Ni2AgCu4 (Imm2) | EAM (force field) (remark: without LO-TO splitting) | highest Γ-point phonon frequency: 273 1/cm
rhombohedral CuN<sub>2</sub> (R-3m, #166) | LDA (remark: without LO-TO splitting) | highest Γ-point phonon frequency: 363 1/cm
orthorhombic VMo<sub>6</sub>Cr (Cmmm, #65) | HSE06 (remark: without LO-TO splitting) | highest Γ-point phonon frequency: 301 1/cm
tetragonal Ca<sub>2</sub>RuZnO<sub>6</sub> (I4/m, #87) | SevenNet-0 (machine-learned potential) (remark: without LO-TO splitting) | highest Γ-point phonon frequency: 703 1/cm
trigonal LaZrPt<sub>2</sub>Ge<sub>2</sub> (P-3m1, #164) | MACE-MPA-0 (machine-learned potential) (remark: without LO-TO splitting) | highest Γ-point phonon frequency: 207 1/cm
tetragonal Ca<sub>5</sub>In<sub>4</sub>Al (P4/mmm, #123) | PET-OMAD-S (machine-learned potential) (remark: without LO-TO splitting) | highest Γ-point phonon frequency: 213 1/cm
rhombohedral MnAl<sub>2</sub>TiO<sub>6</sub> (R3, #146) | MACE-MPA-0 (machine-learned potential) (remark: not the ground state; without LO-TO splitting) | highest Γ-point phonon frequency: 680 1/cm
tetragonal Mn<sub>7</sub>Sn (I4/mmm, #139) | r2SCAN (remark: not the ground state; doubtful; without LO-TO splitting) | highest Γ-point phonon frequency: 235 1/cm
cadmium bromide (CdBr<sub>2</sub>), 2D sheet, +1% uniaxial strain in its plane, at right angles to a shortest lattice vector | r2SCAN (remark: without LO-TO splitting) | highest Γ-point phonon frequency: 179 1/cm
hexagonal Y<sub>3</sub>FeIn<sub>5</sub> (P-62m, #189) | r2SCAN (remark: not the ground state; doubtful: the run may have ended in a false, metastable or unconverged electronic or spin state; without LO-TO splitting) | highest Γ-point phonon frequency: 180 1/cm
C8H16N2O8S2 (P-1), at 6 GPa | SevenNet-0+D3(BJ) (machine-learned potential) (remark: without LO-TO splitting) | highest Γ-point phonon frequency: 3273 1/cm
cubic NbMo (Pm-3m, #221) | HSE06 (remark: without LO-TO splitting) | highest Γ-point phonon frequency: 262 1/cm